Computed values

| compound | symmetry | case | theory | result |
|---|---|---|---|---|
| Ge2S3Sb | P21/m | at 300 K | r2SCAN+rVV10 | median group velocity v_g of the heat carriers in the most thermally resistive direction 1.3 km/s; median lifetime of phonons carrying heat along the worst-conducting direction 19 ps |
| N6SrZr4 | Cmcm | at 600 K | DFT-r2SCAN | median group velocity v_g of the heat carriers in the most thermally resistive direction 3.4 km/s; median lifetime of phonons carrying heat along the worst-conducting direction 11 ps |
| black phosphorus | - | at 300 K | r2SCAN+rVV10 | median speed of heat-carrying phonons along the highest-κ direction 3.5 km/s; median lifetime of phonons carrying heat along the best-conducting direction 23 ps |
| PSiZn | C2/m | at 600 K | DFT-r2SCAN | median group velocity v_g of the heat carriers in the most thermally resistive direction 1.6 km/s; median lifetime of phonons carrying heat along the worst-conducting direction 6.4 ps |
| HITeTh | R3m | at 300 K | r2SCAN+rVV10 | median speed of heat-carrying phonons along the highest-κ direction 1.7 km/s; median lifetime of phonons carrying heat along the best-conducting direction 24 ps |
| Ni5O8 | C2/m | at 300 K | r2SCAN+U | median speed of heat-carrying phonons along the highest-κ direction 3.4 km/s; median lifetime of phonons carrying heat along the best-conducting direction 25 ps |
| ScPS4 | P-1 | at 300 K | r2SCAN+rVV10 | median speed of heat-carrying phonons along the highest-κ direction 2.5 km/s; median lifetime of phonons carrying heat along the best-conducting direction 11 ps |
| CsErSiS4 | P212121 | at 300 K | r2SCAN+rVV10 | median speed of heat-carrying phonons along the highest-κ direction 1.2 km/s; median lifetime of phonons carrying heat along the best-conducting direction 7.9 ps |